At the HSE level, the Zn–C complex (Zn_Si–C_Si) in diamond cubic elemental silicon (charge -1, spin 1/2, about Cs symmetry, nucleus: Si with 4 Si at 2.35 to 2.36 Å, 3.88 Å from the atom with the most spin, mean of 2 alike) (remark: the isotropic part lacks core polarization) shows an isotropic ²⁹Si hyperfine coupling a of -8.57 MHz and an axial ²⁹Si hyperfine coupling b (A∥ = a + 2b) of -2.64 MHz. According to HSE, the O–B complex (O_i–B_C) in 4H-carborundum (space group P6_3mc) (4H polytype, charge +2, spin 1/2, on the quasi-cubic site of C, about Cs symmetry, nucleus: Si with 4 C at 1.85 to 1.89 Å, 4.46 Å from the atom with the most spin, mean of 2 alike) (remark: the isotropic part lacks core polarization) has an isotropic ²⁹Si hyperfine coupling a of -5.73 MHz and an axial ²⁹Si hyperfine coupling b (A∥ = a + 2b) of -2.26 MHz.